With r²SCAN, we obtain for Sr5Ag3 (space group I4/mcm) a volume of 36 Å³/atom. Calculations on MgNi3Zn4 (space group P4/mmm) with r²SCAN yield a nearest neighbours (Ni–Zn) of 2.49 Å and a nearest neighbours (Mg–Ni) of 2.68 Å. With r²SCAN, we obtain for orthorhombic TmAsSe (space group Pnma) a mean Bader charge (Tm) of 1.83 e, a mean Bader charge (As) of -0.57 e and a mean Bader charge (Se) of -1.26 e. Calculations on monoclinic Tl3BSe2S (space group P2_1/m) with r2SCAN+rVV10 yield a mean Bader basin volume (Tl) of 29.9 Å³, a mean Bader basin volume (B) of 6.2 Å³, a mean Bader basin volume (Se) of 30.0 Å³ and a mean Bader basin volume (S) of 29.3 Å³.